{"compound": "CsInVCl6", "space_group": "P312", "system": "(11-20) surface, 6.5 Å film", "method": "DFT (PBEsol)", "remark": "not the ground state", "surface energy [J/m²]": 0.23}
{"compound": "Pt4CaGe2(001)", "space_group": "P42/mnm, No. 136", "system": "3.9 Å slab", "method": "MACE-MPA-0 (machine-learned potential)", "surface energy [J/m²]": 1.19}
{"compound": "orthorhombic SnZnN2(100)", "space_group": "Pna21, No. 33", "system": "8.8 Å slab", "method": "HSE06 hybrid DFT", "remark": "doubtful: it includes the strain energy of another functional's geometry", "surface energy [J/m²]": 1.62}
{"compound": "W3Ti(110)", "space_group": "Fm-3m, No. 225", "system": "6.7 Å slab", "method": "r²SCAN+SOC", "remark": "doubtful: it includes the strain energy of another functional's geometry", "surface energy [J/m²]": 3.14}
{"compound": "MgSr4Ba5(110)", "space_group": "P4/mmm, No. 123", "system": "6.1 Å slab", "method": "HISS", "remark": "doubtful: it includes the strain energy of another functional's geometry", "surface energy [J/m²]": 0.31}
{"compound": "IrRh4", "space_group": "R-3m", "system": "(10-11) surface, 4.6 Å film", "method": "N12", "remark": "doubtful: it includes the strain energy of another functional's geometry", "surface energy [J/m²]": 2.67}
{"compound": "Pt4Rh5(001)", "space_group": "I4/mmm, No. 139", "system": "7.7 Å slab", "method": "r²SCAN+SOC", "remark": "doubtful: it includes the strain energy of another functional's geometry", "surface energy [J/m²]": 2.37}
{"compound": "LiNbO3-type TiMgO3(11-20)", "system": "7.6 Å slab", "method": "r2SCAN meta-GGA", "surface energy [J/m²]": 1.55}
{"compound": "Sn2Ir2Ba(100)", "space_group": "P4/nmm, No. 129", "system": "9.1 Å slab", "method": "PET-MAD-S 1.6 (machine-learned potential)", "surface energy [J/m²]": 0.93}
{"compound": "Zn4CdS2Se3(11-20)", "space_group": "R3m, No. 160", "system": "7.9 Å slab", "method": "Stillinger-Weber (force field)", "surface energy [J/m²]": 0.96}
{"compound": "CoNi2Se4", "space_group": "C2/m", "system": "(010) surface, 9.0 Å film", "method": "r2SCAN meta-GGA", "surface energy [J/m²]": 0.50}
{"compound": "GaZn2Au2Sc(10-10)", "space_group": "P-3m1, No. 164", "system": "11.6 Å slab", "method": "HSE06 hybrid DFT", "remark": "doubtful: it includes the strain energy of another functional's geometry", "surface energy [J/m²]": 1.06}